1. magnesium titanium oxide (Mg2TiO4) in Pbam: DFT-r2SCAN lattice constant a 5.089 Å, lattice constant b 9.532 Å, lattice constant c 2.941 Å
2. calcium zirconium tantalum nitride (Ca4Zr3TaN8) in R-3m, As_N center (next to 3 Ca and 3 Zr), 1 in 16: DFT-r2SCAN lattice constant a 6.623 Å, lattice constant c 17.05 Å, mean distance from the doped site to its 6 nearest neighbours 2.554 Å, change in volume per atom 4.565 %
3. Ta8Mo intermetallic in I4/mmm: DFT-r2SCAN lattice constant a 9.871 Å, lattice constant c 3.277 Å
4. Ga5Al3As7Sb in Pm, Be substituting for Al (site 1 of 3), 1 in 6: DFT-r2SCAN lattice constant a 7.008 Å, lattice constant b 3.996 Å, lattice constant c 13.39 Å, mean distance from the doped site to its 4 nearest neighbours 2.307 Å, change in volume per atom -1.800 %
5. Ag2ZnSnSTe3 in Cm, I_Te center (site 2 of 2), 1 in 12: DFT-r2SCAN lattice constant a 8.486 Å, lattice constant b 8.797 Å, lattice constant c 7.695 Å, mean distance from the doped site to its 4 nearest neighbours 2.989 Å, change in volume per atom 1.255 %
6. radium lanthanum molybdenum oxide (Ra2LaMoO6) in I4/mmm, S_O center, 1 in 18: DFT-r2SCAN lattice constant a 6.277 Å, lattice constant c 8.683 Å, mean distance from the doped site to its nearest neighbour 2.325 Å, change in volume per atom 4.049 %
7. cobalt nickel boride (Co2NiB) in I-4: DFT-r2SCAN lattice constant a 8.404 Å, lattice constant c 4.140 Å, density 8.512 g/cm³, mean distance to the nearest neighbour 2.095 Å, shortest distance between two atoms 2.069 Å
8. Ag3Ga2Al6 intermetallic in R-3m, Si_Al center (next to 9 Al and 3 Ga), 1 in 24: DFT-r2SCAN lattice constant a 2.920 Å, lattice constant c 73.31 Å, mean distance from the doped site to its 12 nearest neighbours 2.867 Å, change in volume per atom -0.186 %
9. chromium hafnium titanium nitride (Cr3HfTi2N6) in P3m1: DFT-r2SCAN lattice constant a 3.033 Å, lattice constant c 14.48 Å
10. CoNi7 intermetallic in Fm-3m, Pd_Ni center (next to 12 Ni), 1 in 28: DFT-r2SCAN lattice constant a 7.003 Å, mean distance from the doped site to its 12 nearest neighbours 2.523 Å, change in volume per atom 1.496 %
11. cobalt zirconium silicide (Co2ZrSi2) in I4/mmm: DFT-r2SCAN lattice constant a 3.718 Å, lattice constant c 9.605 Å, density 6.633 g/cm³, mean distance to the nearest neighbour 2.356 Å, mean distance from Co to its 4 nearest neighbours 2.225 Å
12. MgSc6In intermetallic in P4/mmm: DFT-r2SCAN lattice constant a 4.550 Å, lattice constant c 9.146 Å
13. ceria (CeO2) in Fm-3m, Ge substituting for O, 1 in 32: DFT-PBEsol lattice constant a 5.485 Å, mean distance from the doped site to its 4 nearest neighbours 2.066 Å, change in volume per atom 4.813 %
14. gallium niobium oxide (GaNbO4) in C2/m, Se_O center (site 1 of 4), 1 in 24: DFT-HSE06 lattice constant a 13.01 Å, lattice constant b 3.764 Å, lattice constant c 6.653 Å, mean distance from the doped site to its 2 nearest neighbours 2.363 Å, change in volume per atom 4.006 %
15. iron gallium germanide (Fe4GaGe3) in R3, Si_Ge center, 1 in 12: DFT-PBEsol lattice constant a 6.468 Å, lattice constant c 8.048 Å, mean distance from the doped site to its 13 nearest neighbours 2.617 Å, change in volume per atom -0.705 %
16. IrRhCoCu in P3m1, Ni substituting for Co, 1 in 9: DFT-PBEsol lattice constant a 2.644 Å, lattice constant c 8.367 Å, mean distance from the doped site to its 12 nearest neighbours 2.599 Å, change in volume per atom 0.046 %